Calculated properties

We ran r2SCAN+rVV10 on Eu2GeI6 in P-31m and found that its exfoliation energy is 10.8 meV/Å², its exfoliation energy is 64 meV/atom and its exfoliation energy from a better stacking is 11.1 meV/Å².

When the silicon–beryllium complex (Si_Sb–Be_Ga) in zincblende gallium(III) antimonide in F-43m is calculated with r2SCAN, the binding energy (positive if they attract) (Be_Ga(-1) + Si_Sb(-1) → Be_Ga–Si_Sb(-2)) is -0.49 eV.

We ran r2SCAN on the (001) surface of Sr4YIn5 in P4/mmm (ending in In over Y) and found that its work function is 4.24 eV.

When La3C2 in P-3m1 is calculated with r2SCAN+rVV10, the theoretical band gap is 0.00 eV.

We ran HSE06 on the (100) surface of orthorhombic MgSiN2 in Pna21 (ending in N over MgSi, N and N, from the bulk band edges) and found that its electron affinity is 0.67 eV.

When substitutional fluorine on the selenium site in ZnRh2Se4 in Fd-3m is calculated with r2SCAN with HSE06 band edges (remark: further charges may be stable), the transition level above valence band (+1/0) is 1.08 eV and the transition level below conduction band (+1/0) is 0.25 eV.

We ran r2SCAN on NaSnS2 in R-3m and found that its volume is 22.0 Å³/atom.

We ran r2SCAN+rVV10 on the (01-18) surface of Ge3As2Se6 in R-3m (ending in Se over As) and found that its tensile surface stress averaged over directions is -0.4 N/m.